Simulation summary

* SrZnPu2N4 [Cmcm]: r2SCAN cohesive energy 4.78 eV/atom, density 9.63 g/cm³
* monoclinic In₂AuBa₈ [C2/m]: r2SCAN cohesive energy 2.62 eV/atom, states at Fermi level 0.64 per eV per atom, unenhanced Sommerfeld coefficient 16.5 mJ/(mol K²), density 5.11 g/cm³
* orthorhombic Al₂MgSr₈ [Immm]: r2SCAN cohesive energy 2.13 eV/atom, states at Fermi level 0.43 per eV per atom, unenhanced Sommerfeld coefficient 11.2 mJ/(mol K²), density 2.88 g/cm³
* Ba2TaO4 [C2/m]: r2SCAN+rVV10 cohesive energy 6.51 eV/atom, states at Fermi level 0.11 per eV per atom, unenhanced Sommerfeld coefficient 1.82 mJ/(mol K²), density 5.79 g/cm³, formation energy with spin-orbit coupling -3.054 eV/atom
* orthorhombic Pu₂N₂F₇ [Cmmm]: r2SCAN+rVV10 cohesive energy 5.30 eV/atom, density 5.55 g/cm³
* rhombohedral Ag₂Ba₃ [R3̄]: r2SCAN cohesive energy 2.58 eV/atom, states at Fermi level 0.96 per eV per atom, unenhanced Sommerfeld coefficient 11.25 mJ/(mol K²), density 5.06 g/cm³
* monoclinic PaMgRb₂S₄ [P2/m]: r2SCAN+rVV10 cohesive energy 4.54 eV/atom, density 4.36 g/cm³
* LiPu2N3 [Immm]: r2SCAN cohesive energy 5.04 eV/atom, density 10.46 g/cm³
* orthorhombic Pu₂MnLiO₈ [Cmmm]: r2SCAN cohesive energy 5.29 eV/atom, density 7.87 g/cm³
* hexagonal CoScGe [P6̄2m]: r2SCAN cohesive energy 4.88 eV/atom
* cubic AmK₂TeO₆ [Fm3̄m]: r2SCAN cohesive energy 4.36 eV/atom, density 6.38 g/cm³
* orthorhombic U₂K₂RbS₇ [Cmcm]: r2SCAN+rVV10 cohesive energy 4.54 eV/atom, density 4.14 g/cm³